DFT results

When In4AsSb3 (P-43m) is calculated with PET-OMat-S (machine-learned potential), the formation energy is -0.13 eV per atom.

When CoPdPAs (Pmm2) is calculated with r2SCAN, the formation energy is -0.26 eV per atom.

We ran vdW-DF-cx on ordered CoNiSi0.5Ge0.5 (Pm) (remark: doubtful: it includes the strain energy of another functional's geometry) and found that its formation energy is -0.39 eV per atom.

We ran r2SCAN on ordered RuGe0.5Si0.5 (P21) and found that its formation energy is -0.45 eV per atom.

When Cs2PbSnI6 (P4/m) is calculated with PBE+D3(BJ) (remark: doubtful: it includes the strain energy of another functional's geometry), the formation energy is -1.27 eV per atom.

We ran revPBE on Ti4NiP (P4/mcc) (remark: doubtful: it includes the strain energy of another functional's geometry) and found that its formation energy is -0.58 eV per atom.

We ran r2SCAN on TiTaC2 (P4/mmm) and found that its formation energy is -0.95 eV per atom.

When Na3PAs2Br2 (Fmm2) is calculated with PBE+D4 (remark: doubtful: it includes the strain energy of another functional's geometry), the formation energy is -0.63 eV per atom.

We ran LDA on SnSi2C3 (P63mc) (remark: doubtful: it includes the strain energy of another functional's geometry) and found that its formation energy is 0.23 eV per atom.

When Ag4InBi (P-6m2) is calculated with LDA (remark: doubtful: it includes the strain energy of another functional's geometry), the formation energy is 0.14 eV per atom.

When ordered GaP0.625As0.375 (Pm) is calculated with PBEsol (remark: doubtful: it includes the strain energy of another functional's geometry), the formation energy is -0.34 eV per atom.

We ran PBE on CrTaC2 (R-3m) (spins ferromagnetic) and found that its formation energy is -0.25 eV per atom.

When ordered Hf0.5Zr0.5O2 (P21/c) is calculated with vdW-DF-cx (remark: doubtful: it includes the strain energy of another functional's geometry), the formation energy is -3.63 eV per atom.

We ran rev-vdW-DF2 on Pb8S3Se3Te2 (Pm) and found that its formation energy is -0.52 eV per atom.

When Ge2Sb2S5 (P-3m1) is calculated with LDA, the formation energy is -0.35 eV per atom.

We ran PBE on RuCoNiSi6 (P3m1) (remark: doubtful: it includes the strain energy of another functional's geometry) and found that its formation energy is -0.36 eV per atom.

We ran PET-OMat-S (machine-learned potential) on TiSiC2 (P63mc) and found that its formation energy is -0.08 eV per atom.

When BiTiO3 (R-3c) is calculated with PBEsol, the formation energy is -2.15 eV per atom.

When PbZnSSe (Pmm2) is calculated with PBEsol, the formation energy is -0.42 eV per atom.

When Hg6S3Se2Te (Cm) is calculated with PBEsol, the formation energy is -0.16 eV per atom.

When Sc2Te3 (R-3m) is calculated with SevenNet-l3i5+D3(BJ) (machine-learned potential), the formation energy is -1.21 eV per atom.

We ran PBE on CoAgGe2 (Pmn21) and found that its formation energy is 0.07 eV per atom.

We ran SevenNet-l3i5 (machine-learned potential) on Mg4YNbO8 (I-4) and found that its formation energy is -2.64 eV per atom.

We ran PBE on ordered SrZr0.5Ti0.5O3 (Pmm2) and found that its formation energy is -3.20 eV per atom.

When MoO2 (P-3m1) is calculated with r²SCAN+D3(BJ), the formation energy is -1.71 eV per atom. In experiments on MoO2 (P21/c), the formation enthalpy is -588.9 kJ/mol, or -2.035 eV/atom (298 K).

When IrAgCuAl9 (P4mm) is calculated with LDA, the formation energy is -0.15 eV per atom.

When Ni3S4 (Fd-3m) is calculated with PET-OMat-S (machine-learned potential), the formation energy is -0.39 eV per atom. Experiment gives Ni3S4 (Fd-3m) a formation enthalpy of -301.2 kJ/mol (298 K).

We ran PBEsol on NaLaZr2O6 (Amm2) and found that its formation energy is -3.26 eV per atom.

When ordered In0.5Al0.5GaO3 (Cm) is calculated with MACE-MPA-0 (machine-learned potential), the formation energy is -2.20 eV per atom.

We ran AM05 on LaLuAl2O6 (I-42m) (remark: doubtful: it includes the strain energy of another functional's geometry) and found that its formation energy is -3.28 eV per atom.

We ran TPSS on Pd5NiGe3 (Amm2) and found that its formation energy is -0.53 eV per atom.

We ran PW91 on ScTiN2 (Pmmn) (remark: doubtful: it includes the strain energy of another functional's geometry) and found that its formation energy is -2.16 eV per atom.